Calculated properties

We ran rVV10 on C8H9N3O2S2 (space group P-1) and found that its arithmetic mean of the Voigt and Reuss shear moduli is 6.88 GPa, its Young's modulus (Voigt–Reuss–Hill average) is 18.04 GPa and its Poisson's ratio from the Hill-averaged bulk and shear moduli is 0.311.
When Ba3Zn2Sn4 (space group C2/m) is calculated with SevenNet-l3i5 (machine-learned potential), the arithmetic mean of the Voigt and Reuss shear moduli is 13.14 GPa, the Young's modulus (Voigt–Reuss–Hill average) is 33.90 GPa, the Poisson's ratio from the Hill-averaged bulk and shear moduli is 0.290, the polycrystalline P-wave velocity is 2.819 km s⁻¹, the polycrystalline shear wave velocity is 1.533 km s⁻¹ and the elastic Debye temperature θ_D is 157.8 K.
When SnTe2 (space group P63mc) is calculated with r2SCAN+D3(BJ), the arithmetic mean of the Voigt and Reuss shear moduli is 12.12 GPa, the Young's modulus (Voigt–Reuss–Hill average) is 32.23 GPa, the C11 is 72.46 GPa, the C12 is 32.66 GPa, the C13 is 22.09 GPa and the C33 is 27.71 GPa.
We ran r2SCAN on CdHg2Se5Zn2 (space group R3m) and found that its arithmetic mean of the Voigt and Reuss shear moduli is 17.85 GPa, its Young's modulus (Voigt–Reuss–Hill average) is 48.29 GPa, its C11 is 76.31 GPa, its C12 is 42.00 GPa and its C13 is 38.85 GPa.